Cr2Mn [P-3m1] by HISS -> N(E) within ~0.2 eV of EF 0.631 states/eV per atom, average band velocity magnitude at EF 5.604 10⁵ m/s
monoclinic SrPt2In2 [#12] by HSE06 -> N(E) within ~0.2 eV of EF 0.323 states/eV per atom
(101) tetragonal RhPtCu4 surface [#123], 10.5 Å film by SCAN+rVV10 -> N(E) within ~0.2 eV of EF 0.737 states/eV per atom
Y4Ru2Ag, (0001) film, about 8 Å thick (on the ordered crystal's own axes), with La for the outermost Y by LDA -> N(E) within ~0.2 eV of EF 0.549 states/eV per atom
La3Pt2NiIn3 [P-62m], (10-10) surface, 13.1 Å film by HISS -> N(E) within ~0.2 eV of EF 0.604 states/eV per atom
Au3In, (001) film, about 10 Å thick, with Sn for the outermost In by LDA+SOC (remark: doubtful) -> N(E) within ~0.2 eV of EF 0.297 states/eV per atom
(11-20) hexagonal Ti4NiGaN2 surface [#187], 7.4 Å film by r2SCAN+rVV10 -> N(E) within ~0.2 eV of EF 0.664 states/eV per atom
(001) orthorhombic Ti4NiAl7 surface [#71], 12.0 Å film by r2SCAN -> N(E) within ~0.2 eV of EF 0.656 states/eV per atom